tetragonal Mg4OF6 (#137)
functional: DFT-PBEsol
m_e*: 0.47 m0

TaNbW5Mo (R3m), neutral W vacancy (next to 1 Mo, 1 Nb, 3 Ta and 9 W), 32-atom cell
functional: DFT-PBEsol
DOS near E_F (about ±0.4 eV): 0.555 states/eV per atom